Simulation summary

Formula & Space group & System & Theory & Remark & Result \\
\hline
mercuric fluoride & No. 62 & +2% strain applied along the [100] axis & HSE06 & - & lowest optical phonon frequency at Γ (imaginary shown as negative) 30.19 1/cm \\
PbBaGe$_2$O$_6$ & No. 225 & - & PBEsol & - & lowest optical phonon frequency at Γ (imaginary shown as negative) 49.42 1/cm \\
NaLiAu2Pb2Te4 & P2 & -3% uniaxial strain along [100] & PBEsol & - & lowest optical phonon frequency at Γ (imaginary shown as negative) 26.65 1/cm \\
Ca$_2$H$_2$O$_2$ClBr & No. 156 & - & HSE06 & - & lowest optical phonon frequency at Γ (imaginary shown as negative) 53.43 1/cm \\
ordered Ga$_{0.25}$In$_{0.75}$Sb$_{0.75}$As$_{0.25}$ & No. 25 & - & PBEsol & - & lowest optical phonon frequency at Γ (imaginary shown as negative) 34.22 1/cm \\
CaAu2In & P4/mmm & - & PET-OMAD-S (machine-learned potential) & - & lowest optical phonon frequency at Γ (imaginary shown as negative) 31.92 1/cm \\
SnZn$_2$SrGe & No. 107 & - & PBEsol & - & lowest optical phonon frequency at Γ (imaginary shown as negative) -54.04 1/cm \\
CrMo2Pt6Zn3 & Cmmm & - & SevenNet-l3i5 (machine-learned potential) & not the ground state & lowest optical phonon frequency at Γ (imaginary shown as negative) 48.18 1/cm \\
MnRb$_2$CsO$_4$ & No. 82 & - & HISS & - & lowest optical phonon frequency at Γ (imaginary shown as negative) 12.45 1/cm \\
InHgRbF$_6$ & No. 149 & - & HSE06 & - & lowest optical phonon frequency at Γ (imaginary shown as negative) 49.94 1/cm \\
CuRhMg$_4$ & No. 97 & - & r²SCAN & - & lowest optical phonon frequency at Γ (imaginary shown as negative) 99.04 1/cm \\
CuNi$_2$Nb & No. 139 & - & PBEsol & - & lowest optical phonon frequency at Γ (imaginary shown as negative) 165.8 1/cm \\
Ti5Pd & Cmmm & - & PBEsol & - & lowest optical phonon frequency at Γ (imaginary shown as negative) 74.33 1/cm \\
trimanganese silicide & No. 225 & -2.4% strain applied along the [001] axis & PBEsol & doubtful & lowest optical phonon frequency at Γ (imaginary shown as negative) 226.4 1/cm \\
PtAgNaH$_6$ & No. 149 & - & PBEsol & - & lowest optical phonon frequency at Γ (imaginary shown as negative) 36.53 1/cm; mean clamped-ion dielectric constant 4.683; polarization-averaged long-wavelength refractive index 2.164; optical anisotropy Δn (n$_e$ − n$_o$) -0.540 \\
ZnRh$_2$Ba$_2$ & No. 166 & -2.4% (0001) biaxial strain & PBEsol & - & lowest optical phonon frequency at Γ (imaginary shown as negative) 26.95 1/cm \\